[DFT-r2SCAN] NaBiF4 (P4/mmm): electronic permittivity by r2SCAN = 2.67
[HSE06+D3] Ga2SeS (R3m, No. 160): volume = 22.3 Å³ per atom
[r2SCAN+rVV10] (11-21)-oriented 1T'''-MoS2 surface (P31m, No. 157) (remark: may be polar): surface energy = 0.63 J/m²
[G0W0 from r2SCAN] Tl5GaS4 (P-1, No. 2): computed band gap by G0W0 = 1.84 eV
[DFT-HSE06] LiSrF3 (Pm-3m): computed least direct gap = 9.55 eV
[DFT (LDA)] ThOTe (P4/nmm, No. 129): density = 10.09 g/cm³, states at Fermi level = 0.01 per eV per atom [experiment: density 9.72 g/cm³ (PbFCl type, X-ray density, X-ray diffraction)]
[VASP (PBEsol with hybrid band edges)] silicon–germanium containing 27% germanium and 10^20.2 aluminum atoms/cm³, annealed at 300 °C following growth at 600 °C in a hydrogen ambient of 10^−1 bar (remark: in holes, at the solubility limit): log10 of the doping limit per cm³ = 18.49
[DFT-r2SCAN] La4Ni2CdSn (I4/mcm): density = 6.74 g/cm³, cohesive energy = 4.16 eV/atom
[r2SCAN+rVV10] BaSnF4 (P4/nmm): net moment = 0.00 μB per atom
[PBEsol with the dimer method] Ge displaced from its lattice site in SiC at −2% strain: barrier against return = 0.726 eV
[DFT-r2SCAN] Al2Mo3O12 (R-3, No. 148): hole self-trapping energy = 0.54 eV, depth of the self-trapped hole's level = 1.48 eV
[DFT-r2SCAN] (001)-oriented YNiBC surface (P4/nmm, No. 129), nonmagnetic calculation: work function = 2.91 eV
[DFT-r2SCAN] Y2MoN3 (Immm, No. 71): energy of formation = -1.38 eV per atom
[DFT-PBEsol] iridium on a film of 3 AlP atomic layers on (110)-oriented GaP: log10 of the density of mid-gap states = 12.90 per eV and cm², work of separation = 2.25 J/m²
[VASP (RPBE)] −1.5% strained Os(0001) at 100 Pa and 25 °C: lowest exchange energy with the second layer = 0.00 eV, barrier of O + H = 1.44 eV, barrier of OH + H = 0.91 eV, log10 of the cleaning time in seconds = 10.7
[r2SCAN+rVV10] ThNI (R-3m): density = 7.85 g/cm³, cohesive energy = 6.16 eV/atom